Au9Pd2Li (space group P-3m1) was studied in LDA (VWN), where its calculated band gap equals 0.00 eV.